Computed values

When HfPtS₂Se₂ (Pm) ([010], [100] shear strain component = +1.5%) is calculated with PBE+D3(BJ), the E(ε) − E(0) is 0.224 meV per atom and the shear stress σ_s is 0.223 GPa. When 2H-SiC (P63mc) (+0.75% biaxial strain in the (0001) plane) is calculated with PET-OMat-S (machine-learned potential), the E(ε) − E(0) is 2.115 meV per atom and the average in-plane stress (tensile positive) is 4.235 GPa.